Simulation summary

Formula; Symmetry; Method; Result
F6 Na1 Sr1 Tl1; P3̄1c; r²SCAN + spin-orbit coupling; "valence-band spin splitting 0.00 meV; valence-band linear Rashba/Dresselhaus spin-splitting coefficient 0.00 eV Å; conduction band spin-splitting energy 0.00 meV; spin-splitting coefficient α_CB 0.00 eV Å"
N1 Na3 O3; I4cm; r²SCAN + spin-orbit coupling; "valence-band spin splitting 0.00 meV; conduction band spin-splitting energy 1 meV"